r²SCAN predicts that ordered Mg₀.₅Zn₀.₅O (P-4m2, No. 115) (-2.4% biaxial strain in the (110) plane, other dimensions held) has a direction-averaged hole mass mh (harmonic mean) of 0.931 m_0, an E(ε) − E(0) of 13.20 meV atom⁻¹ and an average of the two in-plane principal stresses (tension taken as positive) of -7.632 GPa.

GGA-PBEsol gives the aluminum niobium oxide AlNbO₄ (P-4m2, No. 115) a V/N of 9.7 Å^3/atom.

PBE+U predicts that the zinc vanadium chromium oxide ZnVCrO₄ (Imma, No. 74) has a calculated lowest unoccupied minus highest occupied band energy on the Brillouin-zone sampling grid (can exceed the band gap, 0 if smaller than 0.1 eV) of 1.82 eV.

r²SCAN predicts that the cobalt silicide CoSi (Fm-3m, No. 225) has a D(E) averaged from about 0.2 eV below to about 0.2 eV above EF of 0.648 states/eV per atom, an average vF of 4.949 10⁵ m/s and a ΔE (vs. P213 phase) of 792.4 meV atom⁻¹.

GGA-PBEsol gives the magnesium bismuth vanadium oxide MgBiVO₅ (P2₁/c, No. 14) (+2.4% biaxial strain in the (001) plane) a maximum distance from V to its first-shell neighbors of 1.739 Å and a strain component in the direction normal to (001) of -2.054 %.

GGA-PBE gives the lithium bismuth niobium oxide Li₂BiNbO₆ (R-3, No. 148) (remark: without LO-TO splitting) a highest-frequency Γ mode without LO–TO splitting of 722 cm⁻¹.

GGA-PBE predicts that the tungsten tantalum silicide W₂TaSi₆ (Fmmm, No. 69) has a crystallographic density Dx of 9.414 g/cm³, a mean nearest-neighbor separation of 2.639 Å, a lattice parameter a of 4.599 Å, a b-axis length of 7.976 Å, a length of lattice vector c of 13.79 Å and an average nearest-neighbor distance at the 10-coordinate Ta site of 2.659 Å.

GGA-PBE gives a nanosheet of ordered ZrNCl₀.₅Br₀.₅ an in-plane ⟨Y2D⟩ of 123.1 N/m.

SCAN predicts that Nb1 S3 Te1 Zr1 (P3m1, No. 156) has a D(E) averaged from about 0.2 eV below to about 0.2 eV above EF of 0.743 states/eV per atom.

r²SCAN predicts that ordered Hf₀.₂₅Zr₀.₂₅Ti₀.₅O₂ (C222, No. 21) (+2% biaxial strain in the (100) plane, other dimensions held) has a mean nearest-neighbor separation of 2.010 Å, a shortest Zr–X distance (X in the first shell) of 2.062 Å and a maximum distance from Zr to its first-shell neighbors of 2.183 Å.

GGA-PBE gives a nanosheet of cadmium oxide CdO (-1.2% biaxial strain in its plane) a calculated electronic band gap of 0.00 eV.

DFT-LDA predicts that Al3 B4 N8 Y1 (Pmm2, No. 25) has a calculated electronic band gap of 0.00 eV.

GGA-PBEsol predicts that Ba2ZrTiO6 (Pmm2) (+0.75% uniaxial strain along [001]) (remark: doubtful) has a direction-averaged hole mass mh (harmonic mean) of 1.296 m_0.

GGA-PBEsol gives ordered Mg₀.₅Zn₀.₅Se (P3m1, No. 156) a calculated electronic band gap of 1.57 eV.

r²SCAN predicts that CdSnO3 (C2/m) (-1.2% uniaxial strain along [010]) (remark: doubtful) has a direction-averaged hole mass mh (harmonic mean) of 1.470 m_0.

GGA-PBEsol predicts that ordered Sn₀.₂Si₀.₈C (P3m1, No. 156) (remark: without LO-TO splitting) has a highest-frequency Γ mode without LO–TO splitting of 916 cm⁻¹.